At the r²SCAN level, Zn17Ba2 (R-3m, No. 166) shows an ε_1 at 633 nm of -17 and an imaginary permittivity ε″ at 633 nm of 35.